Calculated properties

formula, symmetry, system, method, remark, result
amorphous In-Ga-Zn oxide (In:Ga:Zn = 5:1:3), -, "O atom (bonded to 3 In and 1 Zn; 3.09 Å from the defect) at interstitial H (charge -1; as H on metal; nearest metals Zn at 1.7 Å, Zn at 1.9 Å, In at 2.3 Å, Ga at 2.4 Å and Zn at 3.1 Å)", r²SCAN, "not checked against measurements; a learned potential made the glass; usually not the lowest form at this charge; without the cell's charged background, about 0.2 eV higher per unit of positive charge; with the core hole its sign may differ", "O 1s binding energy shift without final-state effects, relative to the O average in the defect-free film -0.24 eV; initial-state O 1s core-level shift (CLS) from the same atom's binding energy in the pristine structure -0.24 eV"
Os-Al compound OsAl, No. 221, -, RPBE on rescaled r²SCAN geometries, not checked against measurements, bulk ballistic conductance per unit area along [001] at room temperature 1.23 ×10¹⁵ S/m²